Q: What does r2SCAN+rVV10 give for H-doped 180° (010) domain wall (H on the O site) in the polar orthorhombic Pca2_1 phase of HfO2 (wall without tetragonal-mode reversal or polar-layer shift, one q = +1 defect per 53 Å² of wall, located at (0.25, 0.75, 0.25) in the non-polar parent cell, 3-fold O site)?
A: The shortest bond of H (at its best place at the wall) is 2.08 Å, the Bader charge of H (at its best place at the wall) is -0.65 e, the shortest bond of H (in its preferred domain) is 2.10 Å and the Bader charge of H (in its preferred domain) is -0.65 e.

Q: What does r2SCAN+rVV10 give for H in place of O at the 180° domain wall on (010) in polar orthorhombic (Pca21) Hf0.5Zr0.5O2 (with the tetragonal pattern kept and the polar layers in register, cations ordered in planes that alternate along c, charge +1, defect at (0.25, 0.75, 0.25) of the non-polar parent's cell, 3-fold O site, one defect per 53 Å² of wall)?
A: The shortest bond of H (at its best place at the wall) is 2.09 Å, the Bader charge of H (at its best place at the wall) is -0.64 e, the shortest bond of H (in its preferred domain) is 2.13 Å and the Bader charge of H (in its preferred domain) is -0.65 e.